Within DFT-PBEsol, stannite Cu$_{2}$HgSiTe$_{4}$ in I-42m, #121 is found to have a Hill shear modulus of 22.84 GPa, a Young's modulus E in the Hill approximation of 60.38 GPa, an elastic stiffness coefficient c$_{11}$ of 76.49 GPa, an elastic stiffness coefficient c$_{12}$ of 46.20 GPa, an elastic stiffness coefficient c$_{13}$ of 47.45 GPa and an elastic stiffness coefficient c$_{33}$ of 73.20 GPa. Pt2Co2GeSi3 in Pm was studied in PET-OMat-S (machine-learned potential), where its Hill shear modulus equals 73.43 GPa, its Young's modulus E in the Hill approximation equals 192.7 GPa, its Hill-averaged Poisson ratio equals 0.312, its aggregate compressional wave velocity V$_{P}$ equals 5.196 km/s, its aggregate shear-wave velocity V$_{S}$ equals 2.714 km/s and its Debye temperature from elastic constants equals 376.5 K. YScInN3 in P3m1 was studied in MACE-MPA-0 (machine-learned potential), where its Hill shear modulus equals 95.36 GPa, its Young's modulus E in the Hill approximation equals 239.2 GPa, its elastic stiffness coefficient c$_{11}$ equals 326.1 GPa, its elastic stiffness coefficient c$_{12}$ equals 106.3 GPa, its elastic stiffness coefficient c$_{13}$ equals 80.55 GPa and its elastic stiffness coefficient c$_{33}$ equals 281.2 GPa. SnTiO$_{3}$ in Imma, #74 was studied in DFT-PBE, where its Hill shear modulus equals 73.34 GPa, its Young's modulus E in the Hill approximation equals 189.8 GPa, its Hill-averaged Poisson ratio equals 0.294, its aggregate compressional wave velocity V$_{P}$ equals 6.578 km/s and its aggregate shear-wave velocity V$_{S}$ equals 3.553 km/s. FeCuSi$_{4}$ in R-3m, #166 was studied in PET-OMat-S (machine-learned potential), where its Hill shear modulus equals 38.87 GPa, its Young's modulus E in the Hill approximation equals 106.4 GPa, its elastic stiffness coefficient c$_{11}$ equals 193.6 GPa, its elastic stiffness coefficient c$_{12}$ equals 111.2 GPa, its elastic stiffness coefficient c$_{13}$ equals 111.8 GPa and its elastic stiffness coefficient c$_{33}$ equals 161.4 GPa. Within GFN1-xTB (tight binding), Ge3C in P-4m2 is found to have a Hill shear modulus of 46.73 GPa, a Young's modulus E in the Hill approximation of 120.5 GPa, an elastic stiffness coefficient c$_{11}$ of 163.9 GPa, an elastic stiffness coefficient c$_{12}$ of 56.77 GPa, an elastic stiffness coefficient c$_{13}$ of 66.73 GPa and an elastic stiffness coefficient c$_{33}$ of 152.2 GPa. Within MACE-MPA-0+D3(BJ) (machine-learned potential), Janus SnSSe is found to have a Hill shear modulus of 19.48 GPa, a Young's modulus E in the Hill approximation of 48.67 GPa, an elastic stiffness coefficient c$_{11}$ of 109.7 GPa, an elastic stiffness coefficient c$_{12}$ of 37.78 GPa, an elastic stiffness coefficient c$_{13}$ of 8.33 GPa and an elastic stiffness coefficient c$_{33}$ of 30.36 GPa. Within MACE-MPA-0 (machine-learned potential), InNaO in P4/mmm is found to have a Hill shear modulus of 37.92 GPa, a Young's modulus E in the Hill approximation of 94.35 GPa and a highest Γ-point phonon frequency of the simulation cell of 376.0 cm⁻¹. Within r2SCAN+SOC, Sr$_{3}$PBi in Pm-3m, #221 is found to have a Hill shear modulus of 23.31 GPa, a Young's modulus E in the Hill approximation of 56.36 GPa, an elastic stiffness coefficient c$_{11}$ of 84.93 GPa, an elastic stiffness coefficient c$_{12}$ of 5.94 GPa, an elastic stiffness coefficient c$_{44}$ of 16.14 GPa and a Hill-averaged Poisson ratio of 0.209. InAl$_{6}$Sb$_{7}$ in R3m, #160 was studied in PET-OMat-S (machine-learned potential), where its Hill shear modulus equals 25.60 GPa, its Young's modulus E in the Hill approximation equals 64.87 GPa, its elastic stiffness coefficient c$_{11}$ equals 84.79 GPa, its elastic stiffness coefficient c$_{12}$ equals 29.56 GPa, its elastic stiffness coefficient c$_{13}$ equals 24.09 GPa and its elastic stiffness coefficient c$_{33}$ equals 92.54 GPa. Hg$_{5}$SeTe$_{4}$ in Imm2, #44 was studied in Stillinger-Weber (force field), where its Hill shear modulus equals 14.96 GPa, its Young's modulus E in the Hill approximation equals 40.29 GPa, its Hill-averaged Poisson ratio equals 0.347, its aggregate compressional wave velocity V$_{P}$ equals 2.799 km/s, its aggregate shear-wave velocity V$_{S}$ equals 1.356 km/s and its Debye temperature from elastic constants equals 142.2 K. Within PET-OMat-S (machine-learned potential), TiWSi$_{4}$ in Amm2, #38 is found to have a Hill shear modulus of 69.96 GPa, a Young's modulus E in the Hill approximation of 181.8 GPa, a Hill-averaged Poisson ratio of 0.299, an aggregate compressional wave velocity V$_{P}$ of 6.029 km/s, an aggregate shear-wave velocity V$_{S}$ of 3.228 km/s and a Debye temperature from elastic constants of 443.4 K. Within SevenNet-l3i5 (machine-learned potential), VCoB$_{2}$ in I-4m2, #119 is found to have a Hill shear modulus of 125.9 GPa, a Young's modulus E in the Hill approximation of 324.4 GPa, an elastic stiffness coefficient c$_{11}$ of 399.4 GPa, an elastic stiffness coefficient c$_{12}$ of 174.9 GPa, an elastic stiffness coefficient c$_{13}$ of 173.3 GPa and an elastic stiffness coefficient c$_{33}$ of 457.9 GPa. In$_{4}$P$_{3}$As in Amm2, #38 was studied in GFN1-xTB (tight binding), where its Hill shear modulus equals 22.09 GPa, its Young's modulus E in the Hill approximation equals 59.39 GPa, its Hill-averaged Poisson ratio equals 0.344, its theoretical Vickers hardness (H$_{v}$, empirical model) equals 3.335 GPa, its aggregate compressional wave velocity V$_{P}$ equals 4.388 km/s and its aggregate shear-wave velocity V$_{S}$ equals 2.137 km/s. Within Stillinger-Weber (force field), Zn4SeTe3 in R3m is found to have a Hill shear modulus of 25.80 GPa, a Young's modulus E in the Hill approximation of 68.27 GPa, an elastic stiffness coefficient c$_{11}$ of 103.1 GPa, an elastic stiffness coefficient c$_{12}$ of 49.37 GPa, an elastic stiffness coefficient c$_{13}$ of 43.04 GPa and an elastic stiffness coefficient c$_{33}$ of 101.3 GPa. Within SevenNet-l3i5 (machine-learned potential), Lu2ScAlO6 in R-3 is found to have a Hill shear modulus of 79.14 GPa, a Young's modulus E in the Hill approximation of 199.8 GPa, an elastic stiffness coefficient c$_{11}$ of 326.4 GPa, an elastic stiffness coefficient c$_{12}$ of 132.7 GPa, an elastic stiffness coefficient c$_{13}$ of 48.99 GPa and an elastic stiffness coefficient c$_{33}$ of 207.3 GPa.